Computed values

Within rev-vdW-DF2//r2SCAN+rVV10, the reaction O-H* + Si2Cl6 → O-Si(SiCl3)Cl2* + HCl (first ligand exchange; SiCl3 = trichlorosilyl) on monoclinic HfO2(-111) ALD starting surface with 2.3 terminal hydroxyls and 2.3 bridging hydroxyls (OH) per nm² (A = 1.31 nm² per surface cell) (remark: r2SCAN+rVV10 missed its lab check on barriers; a higher saddle may lie on the way; the saddle may be that of another motion) is found to have an activation barrier (from an intermediate) of 0.75 eV, a transition-state energy (relative to the separated reactants) of -1.01 eV, a reverse barrier (from an intermediate) of 1.40 eV and an overall barrier (largest rise from any state to a later one, desorption included) of 1.17 eV. 3C-SiC (F-43m) with As on 0.926% of the Si sites (4.5×10²⁰ cm⁻³) (periodic array of neutral dopants, at the undoped r2SCAN lattice, no spin-orbit coupling) was studied in LAK on r2SCAN geometries (remark: not checked against measurements), where its Fermi level above the conduction band edge equals 0.292 eV. An In atom (bonded to 5 O at 2.07 to 2.22 Å) in amorphous In-Zn oxide (In:Zn = 1:3) (defect-free, quenched sample 1) was studied in r²SCAN (remark: such values missed their lab check, which had only other elements; a learned potential made the glass), where its quadrupole coupling C_Q of ¹¹⁵In equals -152 MHz and its field-gradient asymmetry η equals 0.31. Within RPBE//rev-vdW-DF2, the reaction Rh(C2H4)2(Cp)* → Rh(C2H4)(Cp)* + C2H4* on Rh(111) precovered with 5.7 NH per nm² (in-plane cell area 1.57 nm²) is found to have an energy of the transition state relative to the gas-phase reactant of 1.71 eV. Within B3LYP-D4/C-PCM with 12 explicit outer waters, C6H7N3O2(2−) (solvent: water) (singlet; ligand, in any protonation state: L-histidinate) is found to have a mean number of hydrogen bonds donated to the outer waters of 0.0 and a mean number of hydrogen bonds accepted from the outer waters of 9.3. The reaction AsH2C(CH3)3(g) → AsHC(CH3)3* + H* (dissociative adsorption) at two top atoms that surface each other across a trough (bare Si and bare Si) on H-terminated Si(110) except at the reaction site (A = 1.25 nm² per surface cell) was studied in rev-vdW-DF2//r2SCAN+rVV10 (remark: r2SCAN+rVV10 missed its lab check on barriers; the saddle covers only part of the step), where its activation barrier (from the start of the path) equals 0.21 eV, its transition-state energy (relative to the separated reactants) equals -0.80 eV and its reverse barrier equals 1.83 eV. the reaction CH3C* → CH3* + C* on Si-terminated TiSi(210) (axes b < c < a) was studied in harmonic transition-state theory on optB88-vdW//rev-vdW-DF2 (remark: the same calculation in rev-vdW-DF2 missed its lab check on barriers), where its log10 of the forward rate constant in s⁻¹ (200 °C) equals -7.2, its log10 of the forward rate constant in s⁻¹ (300 °C) equals -3.5 and its log10 of the forward rate constant in s⁻¹ (400 °C) equals -0.9. Within optB88-vdW//rev-vdW-DF2, TiF4* -> TiF3* + F* on γ-TiAl(110) with Al termination (remark: this method puts whole depositions too far uphill) is found to have a reaction energy (each species adsorbed separately) of 0.87 eV.